phonons alone in r2SCAN, at 300 K run on Nb2BS MAX phase finished: electron mean free path λ at 300 K (r2SCAN) = 7.3 nm
phonons alone in r2SCAN, at 300 K run on ScSn in I41/amd finished: electron mean free path λ at 300 K (r2SCAN) = 14.8 nm
phonons alone in r2SCAN, at 300 K run on CaRhN in P4_2/mmc, No. 131 finished: electron mean free path λ at 300 K (r2SCAN) = 12.2 nm
phonons alone in r2SCAN, at 300 K run on Ti2SnC MAX phase in P63/mmc finished: electron mean free path λ at 300 K (r2SCAN) = 10.0 nm
phonons alone in r2SCAN, at 300 K run on ThRu2Si2 in I4/mmm, No. 139 finished: electron mean free path λ at 300 K (r2SCAN) = 8.5 nm
phonons alone in r2SCAN, at 300 K run on Pd2AgBi in Fm-3m, No. 225 finished: electron mean free path λ at 300 K (r2SCAN) = 5.7 nm
phonons alone in r2SCAN, at 300 K run on CaLa2Si2Te2 in R-3m finished: electron mean free path λ at 300 K (r2SCAN) = 5.6 nm
phonons alone in r2SCAN, at 300 K run on LaZn2Ga2 in I4/mmm, No. 139 finished: electron mean free path λ at 300 K (r2SCAN) = 13.1 nm